1. Cl5 Sb1 Sr4 in Immm, no. 71: optB86b-vdW (remark: doubtful: it includes the strain energy of another functional's geometry) heat of formation -2.28 eV per atom
2. Rh5Ru in P4/mmm: rSCAN heat of formation 0.01 eV per atom
3. AlSnS2 in R-3m: SCAN (remark: doubtful: it includes the strain energy of another functional's geometry) heat of formation -0.86 eV per atom
4. Al1 Zr3 in Pmm2, no. 25: r²SCAN+SOC heat of formation -0.19 eV per atom
5. Hf1 O2 Ti3 Zr2 in Imm2, no. 44: DFT-PBEsol heat of formation -1.49 eV per atom
6. LaYAg2 in Fm-3m: hybrid DFT (HSE06) (remark: doubtful: it includes the strain energy of another functional's geometry) heat of formation -0.30 eV per atom
7. C1 Ge1 Nb1 Zr1 in P6̄m2, no. 187: DFT-PBEsol heat of formation -0.76 eV per atom
8. Mg2CuGaSe4 in I-42m: PET-OMat-S (machine-learned potential) heat of formation -0.84 eV per atom
9. Ga3 Pd2 Sr1 in P6/mmm, no. 191: DFT-PBEsol heat of formation -0.65 eV per atom
10. Al1 In1 Mn4 in Cmmm, no. 65: PET-OMat-S (machine-learned potential) heat of formation 0.02 eV per atom
11. ScRhPtAu in Pmmm: RPA@r²SCAN heat of formation -0.80 eV per atom
12. PtSe6Br2 in P-1: r²SCAN+rVV10 heat of formation -0.22 eV per atom
13. TaAu3 in Pmmn: AM05 (remark: doubtful: it includes the strain energy of another functional's geometry) heat of formation -0.06 eV per atom
14. Al8 La1 Zn3 in P3m1, no. 156: DFT-PBEsol heat of formation 0.03 eV per atom
15. Ca1 Mg1 Se2 in R3̄m, no. 166: PET-OMat-S+D3(BJ) (machine-learned potential) heat of formation -1.68 eV per atom
16. TiNbMn4 in F-43m: DFT (LDA) (remark: doubtful) heat of formation -0.26 eV per atom
17. F2 La1 Lu1 S2 in C2/m, no. 12: DFT (r2SCAN) heat of formation -3.28 eV per atom
18. stannite-type Cu₂HgSiTe₄: hybrid DFT (HSE06) heat of formation -0.24 eV per atom
19. Ag1 Al1 Sr2 in Fm3̄m, no. 225: revTPSS heat of formation -0.08 eV per atom
20. Cu1 Ni2 Pd1 Sc4 in R3̄m, no. 166: MACE-MPA-0 (machine-learned potential) heat of formation -0.54 eV per atom
21. Br3 Cl3 Li1 Na5 in P1, no. 1: WC (remark: doubtful: it includes the strain energy of another functional's geometry) heat of formation -1.74 eV per atom
22. PbCd5Te6 in R3: SOGGA heat of formation -0.26 eV per atom
23. Ag1 In2 Sn1 Sr1 in I4mm, no. 107: SevenNet-0 (machine-learned potential) heat of formation -0.37 eV per atom
24. BaIn2O4 in P21/m: DFT (LDA) (remark: doubtful: it includes the strain energy of another functional's geometry) heat of formation -2.23 eV per atom